Calculated properties

Task: estimate the mBJ result for cubic Rb2CdNiF6 [Fm-3m] (remark: not the ground state).
Answer: magnetic moment per atom 0.20 μ_B/atom

Q: What does SCAN give for rhombohedral LiFePb2O6 [R3] (remark: doubtful: the run may have ended in a false, metastable or unconverged electronic or spin state)?
A: The magnetic moment per atom is 0.12 μ_B/atom.

Q: What does HISS give for the (10-10) surface plane of trigonal BaMnP2Se8 [P-3] (10.5 Å film)?
A: The magnetic moment per atom is 0.25 μ_B/atom.

Q: What does DFT-PBEsol give for the (0001) surface plane of trigonal Sm2O3 [P-3m1] (17.3 Å film)?
A: The magnetic moment per atom is 2.00 μ_B/atom.

Q: What does DFT (LDA) give for monoclinic Cs3KNiO4 [Cm]?
A: The magnetic moment per atom is 0.22 μ_B/atom.

Task: estimate the r²SCAN+rVV10 result for cementite (Fe3C) [Pnma].
Answer: magnetic moment per atom 1.72 μ_B/atom
In the lab, it shows a saturation moment per atom of 1.2 μB (cementite, 291 K, average per Fe atom at 18 C).

Q: What does DFT-HSE06 give for CrCoB [Fmmm]?
A: The magnetic moment per atom is 0.67 μ_B/atom.

Q: What does HISS give for monoclinic FePd4Co2Pt2 [C2/m]?
A: The magnetic moment per atom is 1.12 μ_B/atom.

Task: estimate the rVV10 result for VSnPtSe6 [Cm].
Answer: magnetic moment per atom 0.15 μ_B/atom

Q: What does GAM give for the (100) surface of ErPdAsP [P4/nmm] (3.9 Å film)?
A: The magnetic moment per atom is 0.57 μ_B/atom.

Q: What does TM give for tetragonal FeGa2Se4 [I-42m]?
A: The magnetic moment per atom is 0.57 μ_B/atom.

Q: What does DFT-HSE06 give for tetragonal FePt4Ni3 [I4/mmm]?
A: The magnetic moment per atom is 1.05 μ_B/atom.

Q: What does WC give for the (100) surface plane of monoclinic Pd2NiF8 [C2/m] (13.4 Å film) (remark: not the ground state; doubtful)?
A: The magnetic moment per atom is 0.16 μ_B/atom.

Task: estimate the DFT (LDA) result for the (101) surface plane of tetragonal FeIn2S4 [I-42m] (14.8 Å film).
Answer: magnetic moment per atom 0.57 μ_B/atom

Task: estimate the DFT-PBEsol result for PrY3Cu8P8 [I4mm].
Answer: magnetic moment per atom 0.11 μ_B/atom

Task: estimate the mBEEF result for cubic HfCrRuAl [F-43m].
Answer: magnetic moment per atom 0.75 μ_B/atom